Task: estimate the r2SCAN result for BaPdPtSn [R3m].
Answer: formation energy -0.8 eV/atom

Task: estimate the r2SCAN+rVV10 result for C2MnN2S2 [C2/m].
Answer: hole mass along the b-axis 3.5 m0, hole mass 4° off the a-axis 4.7 m0 and effective mass of holes at 4° to the ab-plane normal 40 m0

Task: estimate the r2SCAN+rVV10 result for Br3Ca3N [P21/m].
Answer: electron effective mass along the b axis 0.51 m0, effective mass of electrons along the crystallographic a axis 0.60 m0 and conduction-band effective mass normal to the (001) plane 1.8 m0

Task: estimate the r2SCAN+rVV10 result for Ag3Cl6Cs [P1].
Answer: mean Bader atomic volume of cesium 34.3 Å^3, mean Bader atomic volume of silver 18.6 Å^3 and mean Bader atomic volume of chlorine 27.3 Å^3

Task: estimate the r2SCAN result for SrCuCrSe3 [Cmcm].
Answer: Drude plasma energy ħΩ_p 0.42 eV, Fermi velocity vF (rms) 1.68 ×10⁵ m/s, ρλ 513 ×10⁻¹⁶ Ω m², smallest intraband plasma frequency 0.19 eV, maximum plasma frequency 0.50 eV and resistivity scaling figure of merit ρλ for the best axis 354 ×10⁻¹⁶ Ω m²

Q: What does r2SCAN+rVV10 shifted to the HSE06 gap give for BrClInTl [R3m]?
A: The calculated optical absorption onset relative to Eg is 0.25 eV, the absorption threshold for vertical transitions at α = 10 μm⁻¹ is 2.92 eV, the linear absorption coefficient (direct transitions, 589 nm) is 0.00 per μm and the maximum theoretical PV efficiency for a 0.5-micrometer-thick absorber (direct absorption only) is 11.9 %.

Task: estimate the r2SCAN+rVV10 result for GeLa6Sb2Te3 [C2/m].
Answer: formation energy -1.7 eV/atom

Q: What does r2SCAN give for Ag2F6Hf [C2/c]?
A: The number of electrons in occupied 4d states per Ag atom is 10, the occupied Ag 4d band center relative to the valence band maximum is -0.69 eV, the number of electrons in occupied 5d states per Hf atom is 1.4, the occupied Hf 5d band center relative to the valence band maximum is -5.42 eV, the number of electrons in occupied 2p states per F atom is 5.6 and the occupied F 2p band center relative to the valence band maximum is -4.09 eV.

Q: What does r2SCAN give for AgO8ScSe2 [C2/m]?
A: The average Bader charge of Ag is 0.79 e, the average Bader charge of Sc is 2.21 e, the average Bader charge of Se is 3.02 e and the average Bader charge of O is -1.13 e.

Q: What does r2SCAN give for AgPd4Pt15 [P4/mmm]?
A: The total DOS at the Fermi energy calculated with SOC is 1.50 per eV per atom.

Task: estimate the r2SCAN result for AgAs3H2O9 [P-1].
Answer: bulk modulus K 43 GPa

Task: estimate the r2SCAN+rVV10 shifted to the HSE06 gap result for CdCl6TbTl [P-31c] (remark: 4f levels left out).
Answer: absorption threshold for vertical transitions at α = 1 μm⁻¹ 5.02 eV, calculated optical absorption onset relative to Eg 0.37 eV, absorption threshold for vertical transitions at α = 10 μm⁻¹ 5.68 eV, linear absorption coefficient (direct transitions, 589 nm) 0.00 per μm and maximum theoretical PV efficiency for a 0.5-micrometer-thick absorber (direct absorption only) 0.0 %

Task: estimate the r2SCAN result for Hf2ScZn2 [Cmcm].
Answer: ε′(633 nm) 3.4 and imaginary dielectric function ε2(633 nm) 23

Q: What does r2SCAN give for BiCaO6Ru [P-31c]?
A: The in-plane (ab) hole effective mass is 2.1 m0 and the hole effective mass along c is 12 m0.

Q: What does r2SCAN give for Al3Hf2Mn [P63/mmc]?
A: The d ln M/d ln V is 0.89 and the B is 121 GPa.

Task: estimate the r2SCAN result for AgAu2CaGa [I-4m2].
Answer: mean Bader atomic volume of calcium 14.1 Å^3, mean Bader atomic volume of silver 19.6 Å^3, mean Bader atomic volume of gold 27.0 Å^3 and mean Bader atomic volume of gallium 16.8 Å^3